Computed values

crystal	symmetry	method	result
GdYAl6	P-6m2	r²SCAN	formation energy -0.5 eV/atom
V4GeC2Sb	P-6m2, #187	r²SCAN	states at the Fermi level 0.46 per eV per atom